Calculated properties

Within r2SCAN, tetragonal Cl5Cs2Ga in I4mm, #107 (fixed Cs2InCl5 cell) is found to have a minimum optical phonon frequency ω_min at the Γ point (imaginary modes negative) of 27.46 cm⁻¹, a ⟨ε∞⟩ of 2.397, a zero-frequency electronic refractive index (directional average) of 1.548 and an optical anisotropy Δn (ne − no) of -0.037. Within PBEsol, tetragonal GaNi2Pt in I-4m2, #119 is found to have a mean atomic volume of 12.3 A^3/atom. Within HSE06, tetragonal As2Ga3P in I4/mmm, #139 is found to have a mean density of states in a window of roughly ±0.2 eV centred on EF of 0.433 states/eV per atom. rhombohedral ordered ZnSe0.4Te0.6 in R3m, #160 was studied in PBEsol (remark: without LO-TO splitting), where its highest phonon wavenumber at q = 0 (without LO–TO splitting) equals 224 cm⁻¹. tetragonal CaLaRu2Sn2 in P4mm, #99 was studied in r2SCAN, where its mean density of states in a window of roughly ±0.4 eV centred on EF equals 0.535 states/eV per atom. trigonal Al2GaGe3P3S3 in P31m, #157 was studied in HSE06+D3(BJ), where its theoretical band gap equals 1.29 eV. Within HSE06, tetragonal Mg2Ni3Sc in P4/mmm, #123 is found to have a minimum optical phonon frequency ω_min at the Γ point (imaginary modes negative) of 115.6 cm⁻¹. CsTlHgS2 in P2/c was studied in r2SCAN, where its formation energy from the elements equals -0.70 eV per atom. rhombohedral Al2CO in R-3m, #166 was studied in evGW0@PBEsol, where its theoretical lowest direct bandgap equals 2.023 eV. Within GAM, Ga7P5As2 in R3m is found to have a mean atomic volume of 21.9 A^3/atom. tetragonal BaCuLaSe4 in I4mm, #107 was studied in r2SCAN (remark: without LO-TO splitting), where its highest phonon wavenumber at q = 0 (without LO–TO splitting) equals 198 cm⁻¹. monoclinic BiLaO2Se in P2_1/m, #11 (+3% strain along [001], no Poisson relaxation) was studied in DD-r2SCANH, where its theoretical band gap equals 3.34 eV.